First-principles data

AlBNSb [P$\bar{6}$m2], fixed AlBNAs cell; PBE+D3(BJ) (remark: doubtful); elastic stiffness constant C$_{11}$: 508.0 GPa; elastic stiffness constant C$_{12}$: 333.2 GPa; elastic stiffness constant C$_{13}$: 22.56 GPa; elastic stiffness constant C$_{33}$: 35.31 GPa; elastic stiffness constant C$_{44}$: -3.03 GPa
Co2ZrV2 [I4/mmm]; DFT (PBEsol); elastic stiffness constant C$_{11}$: 215.1 GPa; elastic stiffness constant C$_{12}$: 141.5 GPa; elastic stiffness constant C$_{13}$: 154.8 GPa; elastic stiffness constant C$_{33}$: 238.4 GPa; elastic stiffness constant C$_{44}$: 51.25 GPa; Hill-averaged Poisson ratio: 0.381
CdSnSTe [P3m1]; PET-MAD-S 1.6 (machine-learned potential); elastic stiffness constant C$_{11}$: 59.03 GPa; elastic stiffness constant C$_{12}$: 27.24 GPa; elastic stiffness constant C$_{13}$: 7.24 GPa; elastic stiffness constant C$_{33}$: 19.77 GPa; elastic stiffness constant C$_{44}$: -4.29 GPa
FeCoNi$_2$ [F$\bar{4}$3m]; EAM (force field); elastic stiffness constant C$_{11}$: 133.4 GPa; elastic stiffness constant C$_{12}$: 139.4 GPa; elastic stiffness constant C$_{44}$: 109.1 GPa
NiCuAl$_2$ [P4/mmm]; EAM (force field) (remark: doubtful: it relaxed to a cell whose proportions differ from the given one's by over 8%); elastic stiffness constant C$_{11}$: 93.47 GPa; elastic stiffness constant C$_{12}$: 9.29 GPa; elastic stiffness constant C$_{13}$: 78.24 GPa; elastic stiffness constant C$_{33}$: 149.4 GPa; elastic stiffness constant C$_{44}$: 42.61 GPa
MnCl$_2$ [P4$_2$/nmc], fixed ZnCl$_2$ cell; PBE+D3(BJ); elastic stiffness constant C$_{11}$: 46.91 GPa; elastic stiffness constant C$_{12}$: 12.26 GPa; elastic stiffness constant C$_{13}$: 20.26 GPa; elastic stiffness constant C$_{33}$: 28.19 GPa; elastic stiffness constant C$_{44}$: 7.21 GPa; maximum spin magnetic moment on a single atom: 4.276 Bohr magnetons
B$_3$AlIn$_2$N$_6$ [P31m]; DFT (PBEsol) (remark: doubtful: the cell is unstable against strain in DFT); elastic stiffness constant C$_{11}$: -2157 GPa; elastic stiffness constant C$_{12}$: 2586 GPa; elastic stiffness constant C$_{13}$: 117.4 GPa; elastic stiffness constant C$_{33}$: 577.0 GPa; elastic stiffness constant C$_{44}$: -1517 GPa
Au4Cu2Pd3Sn3 [P3m1]; MACE-MPA-0 (machine-learned potential); elastic stiffness constant C$_{11}$: 75.96 GPa; elastic stiffness constant C$_{12}$: 85.42 GPa; elastic stiffness constant C$_{13}$: 69.22 GPa; elastic stiffness constant C$_{33}$: 113.5 GPa; elastic stiffness constant C$_{44}$: 20.52 GPa
HfSnO$_4$ [P$\bar{4}$m2], fixed HfTiO$_4$ cell; DFT (PBE); elastic stiffness constant C$_{11}$: 402.9 GPa; elastic stiffness constant C$_{12}$: 300.2 GPa; elastic stiffness constant C$_{13}$: 124.5 GPa; elastic stiffness constant C$_{33}$: 345.3 GPa; elastic stiffness constant C$_{44}$: -72.08 GPa
ScSbSe$_3$ [R3m]; PET-OMAD-S (machine-learned potential); elastic stiffness constant C$_{11}$: 61.84 GPa; elastic stiffness constant C$_{12}$: 24.04 GPa; elastic stiffness constant C$_{13}$: 11.29 GPa; elastic stiffness constant C$_{33}$: 30.83 GPa; elastic stiffness constant C$_{44}$: 0.79 GPa
Hf [Im$\bar{3}$m]; optB88-vdW (remark: doubtful: the cell is unstable against strain in DFT); elastic stiffness constant C$_{11}$: 75.00 GPa; elastic stiffness constant C$_{12}$: 116.5 GPa; elastic stiffness constant C$_{44}$: 53.23 GPa
body-centered cubic Co; DFT-LDA (remark: doubtful: the cell is unstable against strain in DFT); elastic stiffness constant C$_{11}$: 202.8 GPa; elastic stiffness constant C$_{12}$: 288.0 GPa; elastic stiffness constant C$_{44}$: 162.6 GPa
SnZnO$_2$ [P3m1]; SevenNet-0 (machine-learned potential); elastic stiffness constant C$_{11}$: 81.05 GPa; elastic stiffness constant C$_{12}$: 34.28 GPa; elastic stiffness constant C$_{13}$: 0.85 GPa; elastic stiffness constant C$_{33}$: 40.03 GPa; elastic stiffness constant C$_{44}$: -27.04 GPa
InGe$_2$N [P6$_3$/mmc]; MACE-MPA-0 (machine-learned potential); elastic stiffness constant C$_{11}$: 11.16 GPa; elastic stiffness constant C$_{12}$: 139.6 GPa; elastic stiffness constant C$_{13}$: 31.54 GPa; elastic stiffness constant C$_{33}$: 56.58 GPa; elastic stiffness constant C$_{44}$: 3.03 GPa
Mg$_4$As$_2$Se [P4/mmm]; PET-OMat-S (machine-learned potential); elastic stiffness constant C$_{11}$: 96.85 GPa; elastic stiffness constant C$_{12}$: 16.74 GPa; elastic stiffness constant C$_{13}$: 19.13 GPa; elastic stiffness constant C$_{33}$: 123.6 GPa; elastic stiffness constant C$_{44}$: 29.14 GPa
Ba2HgB2O6 [R-3m]; MACE-MPA-0 (machine-learned potential); elastic stiffness constant C$_{11}$: 113.9 GPa; elastic stiffness constant C$_{12}$: 135.0 GPa; elastic stiffness constant C$_{13}$: 47.79 GPa; elastic stiffness constant C$_{33}$: 75.02 GPa; elastic stiffness constant C$_{44}$: -4.34 GPa
RhNiAuZn [F$\bar{4}$3m]; PET-OMat-S (machine-learned potential); elastic stiffness constant C$_{11}$: 154.7 GPa; elastic stiffness constant C$_{12}$: 169.9 GPa; elastic stiffness constant C$_{44}$: 90.65 GPa
K$_2$ZnC$_2$O$_6$ [R$\bar{3}$m]; MACE-MPA-0 (machine-learned potential) (remark: doubtful: the cell is unstable against strain in DFT); elastic stiffness constant C$_{11}$: 116.2 GPa; elastic stiffness constant C$_{12}$: 81.53 GPa; elastic stiffness constant C$_{13}$: 21.72 GPa; elastic stiffness constant C$_{33}$: 39.46 GPa; elastic stiffness constant C$_{44}$: -1.22 GPa
La$_2$ZrN$_2$S$_2$ [P$\bar{6}$m2]; SevenNet-l3i5 (machine-learned potential); elastic stiffness constant C$_{11}$: 174.1 GPa; elastic stiffness constant C$_{12}$: 108.3 GPa; elastic stiffness constant C$_{13}$: 54.03 GPa; elastic stiffness constant C$_{33}$: 250.8 GPa; elastic stiffness constant C$_{44}$: -11.64 GPa
LiScIr$_4$O$_8$ [F$\bar{4}$3m]; MACE-MPA-0 (machine-learned potential); elastic stiffness constant C$_{11}$: 110.0 GPa; elastic stiffness constant C$_{12}$: 119.5 GPa; elastic stiffness constant C$_{44}$: 0.43 GPa
MnFeBi [P-62m]; PET-OMat-S (machine-learned potential); elastic stiffness constant C$_{11}$: -26.60 GPa; elastic stiffness constant C$_{12}$: 186.1 GPa; elastic stiffness constant C$_{13}$: 71.75 GPa; elastic stiffness constant C$_{33}$: 96.11 GPa; elastic stiffness constant C$_{44}$: -3.75 GPa
AuSb$_2$ [Fm$\bar{3}$m]; PET-OMat-S (machine-learned potential); elastic stiffness constant C$_{11}$: 77.68 GPa; elastic stiffness constant C$_{12}$: 66.63 GPa; elastic stiffness constant C$_{44}$: -1.49 GPa
Zn$_6$GaSb [P$\bar{6}$m2]; PET-OMAD-S (machine-learned potential); elastic stiffness constant C$_{11}$: 39.52 GPa; elastic stiffness constant C$_{12}$: 97.13 GPa; elastic stiffness constant C$_{13}$: 51.64 GPa; elastic stiffness constant C$_{33}$: 120.6 GPa; elastic stiffness constant C$_{44}$: -10.94 GPa
HfZrRuN$_3$ [P$\bar{3}$m1]; MACE-MPA-0 (machine-learned potential); elastic stiffness constant C$_{11}$: 368.8 GPa; elastic stiffness constant C$_{12}$: 246.0 GPa; elastic stiffness constant C$_{13}$: 188.4 GPa; elastic stiffness constant C$_{33}$: 294.7 GPa; elastic stiffness constant C$_{44}$: -80.63 GPa